Computed values

When YAu4Ag2 (I4/mmm) is calculated with DFT-PBEsol, the cell volume per atom is 18.7 Å³ per atom.

When NaBVO4 (I-4) is calculated with HISS, the cell volume per atom is 12.1 Å³ per atom.

When WMo2S4Te2 (Cm) (+2% uniaxial strain along [010]) is calculated with rVV10, the cell volume per atom is 21.4 Å³ per atom.

We ran DFT-PBEsol on Pb3SSe2 (C2/m) and found that its cell volume per atom is 27.5 Å³ per atom.